First-principles data

Within r2SCAN, tetragonal Zn4GeSi3N8 (space group P-4) (+1.6% biaxial strain parallel to (110)) is found to have a mean electron mass of 0.28 m_e.

orthorhombic Pb3Se2Te (space group Immm) (-0.8% axial strain in the [010] direction) was studied in LDA (remark: doubtful), where its mean electron mass equals 0.13 m_e.